Simulation summary

Formula  Space group  Case  Method  Remark  Result
Ho3ScO6(11-23)  R-3  -  r2SCAN  -  surface energy 1.47 J/m²
NaAlH4  I41/a  -  HSE06  -  calculated least direct gap 5.93 eV
Li2PbGeS4  I-42m  neutral missing S atom (v_S)  r2SCAN  -  change of the net moment by a vacancy 0.00 μB
La2Cu7Ga3  P2/m  (001) surface  RPBE  -  adsorption energy of O by RPBE -1.88 eV
KCa2LaF8  I4/mmm  -  HSE06  -  magnetic moment 0.00 μB per atom
MgInGaO4  R3m  -  r2SCAN  -  magnetic moment 0.00 μB per atom
Ti2SiN  P63/mmc  dilute Br solute  r2SCAN  -  heat of solution of Br on N's site 4.58 eV; heat of solution of Br on N's site at saturation 6.13 eV; change of volume by one atom of Br on N's site 17.6 Å³
V2Mo2O11  R-3m  -  r2SCAN  -  volume 14.0 Å³ per atom
MgAg3Au2  R32  -  r2SCAN  -  shear modulus 31 GPa; Young's modulus 84 GPa
LiDyO2  Pnma  neutral missing O atom (v_O), in the oxygen-rich limit  r2SCAN  -  formation energy 7.17 eV
La3Au4  R-3  (14-50) surface  the study of adsorption in HSE06 (starting from r2SCAN's structures)  -  adsorption energy of O by HSE06 -2.204 eV
Ta5Ge3B(21-30)  P63/mcm  -  r2SCAN  -  work function 4.53 eV
Gd3Pt  Pnma  -  r2SCAN  the magnetic order is undecided  largest atomic moment 7.28 μB; magnetisation 2.40 T; size of the spin polarisation at Fermi level 20 %; lead of parallel spins over the best other order 2 meV per magnetic atom
alpha-Fe2O3(01-12)  R-3c  -  r2SCAN+U  -  adsorption energy of NH3 on a metal or metalloid ion -1.22 eV
Ba3Ga4O9  P-1  -  HSE06  -  calculated least direct gap 4.76 eV; calculated band gap with spin-orbit coupling 4.69 eV; density 5.15 g/cm³; energy above competing phases -30 meV/atom
KAuCd3  Cmcm  -  r2SCAN  -  formation energy -0.19 eV per atom